Simulation summary

zinc tungsten oxide (ZnWO4) (P2/c); r2SCAN; effective electron mass in the b direction: 1.1 m_e; electron effective mass m* along a direction tilted 26° from the reciprocal axis a*: 1.4 m_e; effective mass mn* for electrons 26° away from the c axis: 2.9 m_e
Eu4Mg3H14 (P-62m); r2SCAN; electron eff. mass (ab plane): 1.6 m_e; electron effective mass me* along the c direction: 0.69 m_e
RbAl(SeO4)2 (P-3m1); r2SCAN; electron eff. mass (ab plane): 0.41 m_e; electron effective mass me* along the c direction: 1.1 m_e
Ba2VF8 (C2/m); r²SCAN+U; electron effective mass m* along a direction tilted 5° from the reciprocal axis a*: 8.6 m_e